DFT results

formula & space group & case & theory & remark & net spin on all the Al atoms [electrons] & net spin on all the Ge atoms [electrons] & net spin on all the O atoms [electrons] \\
\hline
α-alumina & #167 & complex of a germanium atom occupying an aluminum lattice site and a missing aluminum atom, +1 charge state, S = 3/2, symmetry close to C3 & DD-PBE0 on HSE06 geometries & a state with opposed spins is lower; the ground state is unsure & -0.04 & 0.00 & 3.04 \\